r²SCAN on HSE06 geometries predicts that a complex of a substitutional gold dopant and a substitutional germanium dopant in Si (charge +1, spin 1, about Cs symmetry, nucleus: Si with 4 Si at 2.34 to 2.36 Å, 3.88 Å from the atom with the most spin, mean of 2 alike) (remark: the ground state is unsure) has an integrated spin magnetization in the atom's Voronoi volume of 0.037 electrons.
hybrid DFT (HSE06) gives a complex of an yttrium-on-aluminum substitution and an aluminum vacancy in AlN (charge 0, spin 3/2, about Cs symmetry, nucleus: N with 2 Al at 1.82 Å and 1 Y at 2.16 Å, 3.29 Å from the atom with the most spin) a nitrogen-14 hyperfine interaction tensor eigenvalue closest to zero of -3.60 MHz, a nitrogen-14 hyperfine interaction tensor eigenvalue with the middle absolute value of -3.70 MHz, a largest-magnitude principal component of the nitrogen-14 hyperfine interaction of 31.1 MHz and a part of the ¹⁴N hyperfine constant a_iso due to core-electron spin polarization of -11.5 MHz.
DD-r²SCAN predicts that Ta on Ga's site in CuAu-I ordered InGaAs2 in P-4m2 (an ordered alloy, in its lowest form at each charge) (remark: not checked against measurements) has an E(+/2+) - E_VBM of 0.13 eV, a pressure derivative of the (+2/+1) level position above the valence-band maximum of -24 meV/GPa and a rate of change with pressure of E_C − E_T for the (+2/+1) level of 123 meV/GPa.
harmonic transition-state theory on RPBE//rev-vdW-DF2 gives *C₂H₄ + *O → *CH₂CH + *OH on Rh(100) a log₁₀(k_1/s⁻¹), forward step, per site with θ = 1 for each adsorbed reactant, T = 200 °C of 1.0, a log₁₀(k_1/s⁻¹), forward step, per site with θ = 1 for each adsorbed reactant, T = 300 °C of 2.9, a log₁₀(k_1/s⁻¹), forward step, per site with θ = 1 for each adsorbed reactant, T = 400 °C of 4.2 and a log10 of the reverse rate constant in s⁻¹ at 300 °C, per site at unit coverages of 2.0.
r²SCAN-D4/SMD//B3LYP-D4 gives the aqueous cleavage of the Si-C bond of SiH-CH2 at a corner of the cage Si4(CH2)6, whose other corners bear H (a cluster model of SiC) by HF (3 further explicit waters, etchant at 1 mol/L, direct path with no adduct) (remark: this method missed its lab check) a ΔG of the reactant complex vs. separated reactants (25 °C) of 26.7 kJ/mol, a Gibbs energy of the first transition state relative to the separated reactants, 2 H transfers, 25 °C of 170.1 kJ/mol, a free energy ΔG_int at 25 °C of the reaction intermediate prior to bond scission relative to the free reactants of 170.4 kJ/mol, a Gibbs energy of the second transition state relative to the separated reactants (Si-F forms and Si-C breaks, 25 °C) of 184.3 kJ/mol and a Gibbs free energy change from the separated reactants to the product complex at 25 °C of -62.7 kJ/mol.
HSE06 ΔSCF on r²SCAN+rVV10 geometries predicts that an F atom (in F5W; bonded to W) of the adsorbed product of the step O-H* + WF6 → O-WF5* + HF on hydroxylated wurtzite ZnO(10-10), with 3.0 terminal OH, 3.0 bridging OH and 3.0 H2O per nm² (coverage 0.75 per nm²) (remark: not checked against measurements; the product may have lower forms; less sure, as electrons probably drifted into a level that the hole pulls down) has an E_B(F 1s) − E_B(F 1s, F bonded to W in WF₆ gas) of -3.54 eV.
DFT-PBEsol predicts that the band of the O-H stretch of OH bonded to Hf and Si (one mode per cell) at the reacting site after the step Hf-O-H* + SiH(NMe2)3 → Hf-O-SiH(NMe2)2* + HNMe2 (earlier: HfCl4 binds at O-H and loses Cl as HCl, then H2O replaces the grafted group's Cl with OH, releasing HCl (three times)) on α-cristobalite SiO₂(101) slab bearing 4.9 single silanols (≡Si-OH) per square nanometer of surface (1.6 nm² supercell) (remark: not checked against measurements; the product may have lower forms) has a per-cell infrared absorption intensity for light polarized normal to the surface of 12 km/mol.
LDA + Kubo-Greenwood on PBEsol geometries predicts that randomly placed Pt atoms on Al sites in Al in #225 (concentration of 12.0 per 100 host sites, no thermal vibrations, isotropic average) has a ρ_0 of 33.7 μΩ-cm and a ratio of residual resistivity ρ_0 to defect content of 2.8 μΩ cm per % of sites.
rev-vdW-DF2 predicts that an atom of hydrogen bound to the silicon-terminated (111) face of CoSi₂ already covered with 9.0 chlorine atoms per square nanometer (1.12 nm² surface supercell) (remark: the surface itself rearranges; may include a further rebuilding of the surface) has a smallest bond length between H of the adsorbate and Co of the surface of 1.53 angstrom and a smallest bond length between H of the adsorbate and Si of the surface of 1.76 angstrom.
harmonic transition-state theory on rev-vdW-DF2 predicts that the reaction Al(CH3)F2* → Al(CH3)F* + F* on Al/Ru-terminated RuAl(110) (remark: this method missed its lab check on barriers) has a lg(k_fwd/s⁻¹) at 200 °C of 8.0, a lg(k_fwd/s⁻¹) at 300 °C of 8.9, a lg(k_fwd/s⁻¹) at 400 °C of 9.6, a log10 of the reverse rate constant in s⁻¹ at 300 °C, per site at unit coverages of 12.9 and a log10 of the reaction probability per gas-surface collision at 300 °C of 0.0.
PBEsol on rescaled r²SCAN geometries predicts that B trapped at a vacancy of Mo in AlMo₃ in #223 (remark: not checked against measurements) has a base-10 logarithm of the number of vacancies per host atom needed to bind half of the boron atoms at 100 °C of -46.7, a base-10 logarithm of the number of vacancies per host atom needed to bind half of the boron atoms at 400 °C of -26.4 and a base-10 logarithm of the number of vacancies per host atom needed to bind half of the boron atoms at 800 °C of -17.0.
HSE06 on r²SCAN geometries predicts that an O atom (bonded to 2 In and 2 Zn; 2.87 Å from the defect) at an O vacancy holding two H (charge 0; as two H on metals; the missing O was bonded to 3 In; nearest metals In at 1.9 Å, In at 2.3 Å, In at 2.4 Å, Zn at 3.2 Å and Zn at 3.3 Å) in amorphous In-Zn oxide (In:Zn = 1:1) (remark: such values missed their lab check; a learned potential made the glass; includes a lasting rearrangement of the glass) has a nuclear quadrupole coupling constant C_Q of ¹⁷O of 2.10 MHz.
transition-state theory with Eckart tunneling on PW6B95-D3(BJ)//ωB97X-D3(BJ) gives the addition reaction WOCl₄ + HCOOH → W(HCOO)(OH)Cl₄ in the gas phase (remark: not checked against measurements; may be far slower at low pressure) a decadic logarithm of the reaction rate constant in cm³ per molecule per second at 100 °C in the high-pressure limit of -20.9, a decadic logarithm of the reaction rate constant in cm³ per molecule per second at 200 °C in the high-pressure limit of -19.4, a decadic logarithm of the reaction rate constant in cm³ per molecule per second at 300 °C in the high-pressure limit of -18.5 and a decadic logarithm of the reaction rate constant in cm³ per molecule per second at 400 °C in the high-pressure limit of -17.7.
r²SCAN ΔSCF on r²SCAN+rVV10 geometries predicts that a surface Si atom (bonded to 2 Si and Ge, and to N of the adsorbate; 0.7 Å below the adsorbate-free surface's top heavy atom) beside intact adsorbed N2H4 on Si₀.₅Ge₀.₅(100)-p(2×2) (clean, asymmetric-dimer model) (coverage 0.82 × 10¹⁴ cm⁻²) (remark: one random arrangement of the alloy) has an E_B(Si 2p3/2) (adsorbate-free surface E_vac = 0, calibrated to one experimental line) of 104.77 eV, a Si 2p3/2 binding energy shift relative to the substrate peak of 0.56 eV, a Si 2p3/2 BE shift from the substrate line (initial-state part only) of 0.38 eV and a final-state term of ΔE_B(Si 2p3/2) relative to the substrate peak of 0.18 eV.
DFT (r2SCAN) predicts that Ga on Mg's site in MgZn7Se8 in F-43m (an ordered alloy) has a Bader charge of the Ga atom in charge state +1 of 1.12 e.
LAK with a full core hole on r²SCAN geometries gives an O atom (neighbours Ga at 1.81 Å (which has 4 O), Zn at 1.84 Å (3 O), Zn at 1.91 Å (4 O)) in a-InGaZnO₄ at a low density of 4.75 g/cm³ (quenched sample no. 7, free of defects, convolved with a 1 eV broadening function, energies calibrated on the observed peak of ZnO) (remark: such values missed their lab check; a learned potential made the glass) an O K-edge absorption threshold (taken at a cross-section of 0.25 Mb) of 532.50 eV, a normalized first moment of the O K-edge XAS spectrum over 528–548 eV of 538.55 eV and an E_peak of the O K-edge absorption (single peak) of 535.4 eV.
ωB97M-V//ωB97X-D3(BJ) gives the gas-phase ion-pair formation e⁻ + W(vtms)(CO)4 → W(CO)4⁻ + SiMe3(vinyl)⁺ + e⁻ (vtms: vinyltrimethylsilane) (remark: not checked against measurements) a thermochemical reaction threshold ΔE(0 K) of 9.35 eV.
HISS gives tungsten at an interstitial site in monoclinic HfO₂ in #14 (overall spin moment 0 μB when the defect charge is +4, 1 μB when it is +3) (remark: the spin is unsure; a lower electronic state was found; an unsure charge correction; such values missed their lab check) a lattice relaxation energy in charge state +4, starting from the relaxed structure of charge state +3 of 1.05 eV, a HR factor, q = +4, starting at the q = +3 geometry of 25, a 1D effective phonon energy ħΩ, charge +4, +4/+3 CCD of 35 meV, a lattice relaxation energy in charge state +3, starting from the relaxed structure of charge state +4 of 1.03 eV, a HR factor, q = +3, starting at the q = +4 geometry of 26 and a 1D effective phonon energy ħΩ, charge +3, +4/+3 CCD of 34 meV.
DFT-PBEsol gives the band of the Mo-O stretch of O bonded to Mo (the lower in wavenumber of 2 such; one mode per cell) at the reacting site after the step S-H* + MoO2Cl2 → S-MoO2Cl* + HCl on ZnS(110) (B3 structure) with a partially dissociated H₂S layer (1:1 with surface Zn, one-third present as SH + H) (1.2 nm² supercell) (remark: the product may have lower forms) a mean length of the bonds involved in the stretch of 1.718 angstrom.
r²SCAN+rVV10 gives the band of the Mo-Cl stretch of Cl bonded to Mo (one mode per cell) at the reacting site after the step MoO2Cl2 → MoO2Cl* + Cl* on bare W(110) surface (1.1 nm² supercell) (remark: not checked against measurements; the product may have lower forms) a per-cell infrared absorption intensity for light polarized normal to the surface of 35 km/mol.
DFT (r2SCAN) predicts that V_OH defect (one H inside an O vacancy) in a-Ga-Sn-Zn-O with Ga:Sn:Zn = 1:2:4 (per-site values, averaged) (remark: a learned potential made the glass; not checked against measurements; the RPA puts such levels lower in energy; some of its traps are shallow in r2SCAN, and may ionise in a larger cell; at some sites another trap is over 1 eV lower) has an E_CBM - E(−/+) of -0.57 eV and an E_C − ε(+1/-1) after any downhill hop in each charge state of -0.73 eV.
LAK on r²SCAN geometries predicts that an O atom (bonded to 4 Ga; 2.86 Å from the defect) at an O vacancy holding one H (charge -1; as H on metal; the missing O was bonded to 2 Ga and 1 Zn; nearest metals Ga at 1.8 Å, Ga at 1.9 Å, Ga at 3.1 Å, Ga at 3.1 Å and Zn at 3.3 Å) in a-Ga-Zn-O (cation ratio Ga:Zn = 2:1) (remark: such values missed their lab check; a learned potential made the glass; metals trap two of the electrons) has a nuclear quadrupole coupling constant C_Q of ¹⁷O of -1.86 MHz.
rev-vdW-DF2 gives adsorbed CH₂CCH splitting into adsorbed CH₂C and CH on tetragonal MoSi₂(110) with Mo/Si termination a d(C–C) at the saddle point for the bond being cleaved of 2.01 angstrom, a magnitude of the imaginary vibrational wavenumber at the saddle point, slab kept rigid of 254 cm⁻¹, a q_Bader(ads) at the TS of -1.76 e and a zero-point energy correction to the forward activation energy of -0.12 eV.
HSE06 on r²SCAN geometries predicts that an O atom (bonded to 3 In and 1 Ga; 3.79 Å from the defect) at interstitial H (charge -1; as a hydroxyl; nearest metals Ga at 2.3 Å, Ga at 2.4 Å, In at 2.8 Å, In at 3.0 Å and In at 3.1 Å) in a-In-Ga-O (cation ratio In:Ga = 3:1) (remark: such values missed their lab check; a learned potential made the glass; it may ionize in a larger cell; metals trap two of the electrons, and in HSE06 such forms are almost never as stable as charge +1) has a nuclear quadrupole coupling constant C_Q of ¹⁷O of -3.29 MHz.